According to MACE-MPA-0 (machine-learned potential), a Nb_Ti center in Ga₆Ti in No. 194 (substituted fraction x = 1/6) has a substitutional energy of 0.44 eV.
According to DFT-HSE06, a Li_Pd center in Al₃PdZr₂ in No. 194 (substituted fraction x = 1/6) has a substitutional energy of 2.14 eV.